Compound; Space group; System; Theory; Remark; Result
NbSi2; No. 180; vacancy-mediated migration of Ni, occupying the Nb lattice site, associated with a missing Nb atom; PBEsol on r²SCAN geometries; "the same calculation in r2SCAN missed its lab check; an upper bound"; activation energy of diffusion at a fixed vacancy concentration 4.45 eV
2H-MoS2 (P63/mmc) with Re on 4.17% of the Mo sites (7.7×10²⁰ cm⁻³); -; bulk layered crystal, periodic array of neutral dopants, at the undoped r2SCAN+rVV10 lattice, no spin-orbit coupling; LAK on r²SCAN+rVV10 geometries; "the same calculation in HSE06 missed its lab check; the sampled k-points may miss some valleys"; "optical effective mass of the undoped host with the same number of electrons added in a jellium background 0.730 m_0; Drude plasma frequency of the pristine host with the same electron concentration and a uniform compensating background 1.21 eV"
SiH3CH3* → SiH2CH3* + H* step on Co/Si-terminated CoSi(100) carrying 2.6 preadsorbed acetylacetonate (acac) ligands per nm²; -; 1.56 nm² cell, acac: acetylacetonate; r²SCAN+rVV10//rev-vdW-DF2; "the same calculation in rev-vdW-DF2 missed its lab check on clean surfaces' barriers; the slab's lower magnetic state isn't used; it binds differently on the clean surface; the clean surface's cell may differ in width"; change in transition-state energy from the clean surface, with both energies relative to the gas 0.91 eV
gaseous LaEt3; -; name: triethyllanthanum; ωB97M-V//ωB97X-D3(BJ); -; cation energy change on optimisation from the neutral molecule's geometry -0.92 eV
pristine Al(110) after an uptake of 1.1 Cl atoms nm⁻²; -; recoil ejection of Cl from the surface, T = 0 K, cell area A = 0.90 nm², E_recoil = 4.867 eV, outward and ⊥ surface, outermost Cl bound to 1 surface Al, single trajectory; r²SCAN molecular dynamics; the fragment may still share charge with the slab where its flight was stopped; "chlorine height increase Δh at 10.24 fs 0.51 Å; chlorine height increase Δh at 22.39 fs 1.04 Å; chlorine height increase Δh at 36.6 fs 1.58 Å; chlorine height increase Δh at 50.4 fs 2.02 Å; chlorine height increase Δh at 69.62 fs 2.55 Å; chlorine height increase Δh at 91.81 fs 3.09 Å"
H-terminated Ge(111) (one H per top Ge atom) with 4.8 H per nm² replaced by F; -; reaction H(surface) + 1/2 F2(g) → F(surface) + 1/2 H2(g), 1.25 nm² surface cell; HSE06//r²SCAN+rVV10; r2SCAN+rVV10 missed its lab check on metals; average reaction energy from zero to this coverage -3.05 eV
orthorhombic (Pca2_1) Hf0.5Zr0.5O2(001) ferroelectric capacitor with N-terminated TiN(111) electrodes at zero bias; -; 8 cation planes thick, ordered alloy, rock-salt TiN strained to fit the film, abrupt single-domain model, polarization counted from cubic fluorite, with 1/2 O removed for each outermost cation at its top interface, polarized toward the top interface, at the interface that the polarization points away from; r²SCAN+rVV10; "not checked against measurements; an electrode reconstructed"; "interfacial separation (outermost film cations to first electrode plane) 3.62 Å; buckling of the first electrode layer 0.23 Å; electrode Bader charge (half nearest the interface) 2.32 e/nm²; average Bader charge of the film's outermost O atoms -1.29 e; maximum protrusion of film oxygen beyond the film's outermost cations 1.33 Å"
bare Cu2O(111); -; "C atom (bonded to 3 H and Si; one of 3 alike) of intact adsorbed SiMe3Cl, coverage 0.81 per nm²"; r²SCAN ΔSCF on r²SCAN+rVV10 geometries; "its lab check passed, but had no case like this; another termination may be more stable; the surface is metastable, as it has a lower form; includes a rearrangement of the slab; at best metastable, as a reacted form is lower"; BE(C 1s) relative to E_vac of the surface prior to adsorption (single-line experimental calibration) 289.79 eV